Simulation summary

Crystal  Case  Functional  Remark  Effective coordination number CN_eff for cation plane 13, starting from the surface with positive polarization charge  Effective coordination number CN_eff for cation plane 14, starting from the surface with positive polarization charge  Effective coordination number CN_eff for cation plane 15, starting from the surface with positive polarization charge  Effective coordination number CN_eff for cation plane 16, starting from the surface with positive polarization charge
a free-standing (011) film of 16 cation layers cut from polar orthorhombic (Pca21) Hf0.5Zr0.5O2  polar axis c, Hf and Zr in alternate planes, bare  r2SCAN+rVV10  not checked against measurements; it may have no barrier to the lower form; only metastable  6.4  6.6  6.3  5.2